Computed values

Formula; Space group; Functional; Remark; top zone-centre optical mode [cm-1]
Mg4TaO5; I4/m; GGA-PBEsol; without LO-TO splitting; 527